Formula	Symmetry	System	Theory	Calculated energy band gap [eV]
BaMgGe	P213	(110) surface, 10.2 Å film	HSE12s	0.49
Pt4Ni3PdAu4Ga4	I4mm	-	r2SCAN	0.00